Calculated properties

formula, system, functional, remark, result
bare TiN(100), "methoxo(methyl)bis(methylcyclopentadienyl)hafnium adsorbed, 1.16 nm² cell", RPBE//r2SCAN+rVV10, not checked against measurements, molecular adsorption energy (negative if bound) 1.04 eV
the gas-phase dissociation InCl(NEtMe) → InCl + NEtMe, -, r2SCAN-D4//ωB97X-D3(BJ), not checked against measurements, bond dissociation energy at 0 K 0.55 eV
tetragonal (P42/nmc) Hf0.5Zr0.5O2 with Y on 6.25% of the cation sites and compensating vacancies on 1.56% of the O sites, "clamped to the polar phase's (001) plane at -3% biaxial strain, in its own lowest orientation, one quasi-random Hf15Zr15Y2O63 cell", r2SCAN+rVV10, not checked against measurements, mean optical permittivity 4.88
am-Ga2O3, "Ga atom (bonded to 5 O at 1.83 to 1.98 Å), pristine, quenched model 1", r2SCAN with semicore states, "such values missed their lab check; a learned potential made the glass; the sign means little, as η is near 1", quadrupole coupling C_Q of ⁷¹Ga 18.5 MHz